| compound | system | functional | remark | result |
|---|---|---|---|---|
| aqueous cleavage of the Si-As bond of SiH2(OH)-AsH2 (a cluster model of arsenic-doped silicon) by HF | explicit solvation by 3 further H2O, 1 mol dm⁻³ etchant, by an associative mechanism | DLPNO-CCSD(T)/CBS//B3LYP-D4 plus ωB97M-V/SMD solvation | this method missed its lab check; the change with temperature is unreliable | per-bond log10 TST rate (rate in s⁻¹) for 1 M etchant at T = 80 °C 0.9 |
| aqueous cleavage of the Sn-O bond of Sn(OH)3-OSn(OH)2CH3 (a cluster model of a tin-oxo resist) by water | hydrolysis pathway, in pure water, 3 extra water molecules treated explicitly | PBE0-D3(BJ)/SMD//B3LYP-D4 | this method missed its lab check; the change with temperature is unreliable; the metal has fewer neighbors than in many solids, so may react far more easily than its film; the metal may hold too few waters; ωB97M-V's barriers on metals are below measured ones; forms with a further bridge, which can be much lower, were left out | log10(k_Eyring/s⁻¹) per bond at 80 °C in pure water 7.5; log10(k_Eyring/s⁻¹) per bond at 160 °C in pure water 8.4 |
| aqueous cleavage of the Si-Cl bond of Si(OSiH3)2(OH)-Cl (a cluster model of SiO2 with leftover Cl) by F⁻ | explicit solvation by 3 further H2O, 1 mol dm⁻³ etchant, by an associative mechanism | ωB97M-V/C-PCM//B3LYP-D4 | this method missed its lab check; the change with temperature is unreliable | per-bond log10 TST rate (rate in s⁻¹) for 1 M etchant at T = 80 °C 8.3 |
| HCl attack on a Ga(OH)2(H2O)-AsH2 cluster representing GaAs with Ga–As bond rupture in aqueous medium | reactants plus 3 explicit H2O, preformed etchant complex conc. 1 M, direct non-adduct route | LC-ωPBE-D3(BJ)/SMD//B3LYP-D4 | this method missed its lab check; the change with temperature is unreliable; a lower path may exist; the metal has fewer neighbors than in many solids, so may react far more easily than its film; the metal may hold too few waters; ωB97M-V's barriers on metals are below measured ones | log10 k (Eyring, per bond, k in s⁻¹, 80 °C, 1 M preassociated etchant) 1.0 |